orthorhombic AgCaGe2 in No. 62 by DFT (r2SCAN) -> Im ε_inter at ħω = 3 eV 18, Im ε_inter at ħω = 5 eV 6.9
orthorhombic F2O2Rb3 in No. 71 by DFT (r2SCAN) -> magnetisation μ0M 0.077 T
SrAgGa4 in Cmcm by DFT (r2SCAN) -> V/N 21 Å^3/atom
tetragonal CuPd12Pt3 in No. 123 by DFT (r2SCAN) -> magnetic moment at the Cu site 0.05 μB
tetragonal AgAuPd6 in No. 123 by DFT (r2SCAN) -> 4d-projected local density of states at the Fermi level per eV per palladium atom 1.20, 4d-projected local density of states at the Fermi level per eV per silver atom 0.048, 5d-projected local density of states at the Fermi level per eV per gold atom 0.13
ScNbCo2 in P4/mmm by DFT (r2SCAN) -> small-sphere absorption in water over the 400–700 nm range 9.6 μm²/μm³, small-sphere absorption in water over the 700–1350 nm range 5.0 μm²/μm³
C24H34O6 in C2 by r²SCAN+rVV10 -> electron DOS mass mde 5.7 m_0, effective density of states in the conduction band at 300 K 3.4e+20 per cm³, energy difference between the first and second conduction bands 0.02 eV, hole eff. mass 35 m_0, valence band DOS mass 17 m_0, hole effective density of states (Nv) at 300 K 1.8e+21 per cm³
Mg2Pd5InSi2 in P4/mbm by DFT (r2SCAN) -> N(EF) 0.32 per eV per atom